| compound | space group | system | functional | result |
|---|---|---|---|---|
| CaMg5As4 | P-3m1 | In substituting for Mg (site 1 of 3), 1 in 35 | DFT (PBEsol) | calculated max. energy gap near E$_{F}$ 0.514 eV; calculated E$_{gap}$ (HOMO-LUMO) 0.000 eV |
| 3R-TaS$_{2}$ | - | - | DFT-LDA | DOS near E$_{F}$ (about ±0.4 eV) 0.653 states/eV per atom |
| chalcopyrite CuGaSe2 | I-42d | (110) surface, 4.0 Å film | HSEsol | VBM depth below vacuum 6.28 eV |
| RbLiCdTe2 | I-4m2 | - | PET-OMat-S (machine-learned potential) | arithmetic mean of the Voigt and Reuss shear moduli 7.86 GPa; VRH-averaged elastic modulus E 20.49 GPa; Voigt-Reuss-Hill Poisson ratio ν$_{VRH}$ 0.304; polycrystalline longitudinal sound velocity 2.477 km/s; transverse wave speed c$_{T}$ in a polycrystalline solid 1.313 km/s; Debye temperature Θ$_{D}$ from the average sound velocity 135.5 K |
| PbCd$_{3}$S$_{4}$ | Cm, #8 | - | DFT (PBEsol) | K$_{0}$ 38 GPa |
| Li$_{2}$TlMnBr$_{6}$ | P$\bar{1}$, #2 | - | HSEsol | magnetic moment 0.40 Bohr magnetons per atom |
| Y$_{3}$Rh$_{2}$Sn | - | (101) film, approximately 10 Å thick, indexed in the unit cell of the ordered structure | DFT (PBEsol) | a 3.386 Å; lattice parameter b 11.74 Å; mean distance to the closest neighbouring atom 2.837 Å; geometric thickness (center to center of the outermost atoms) 8.006 Å |
| MnFe$_{3}$CoNi | P4mm, #99 | (110) slab, slab thickness = 6.9 Å | HSE06 hybrid DFT | calculated band gap 0.00 eV |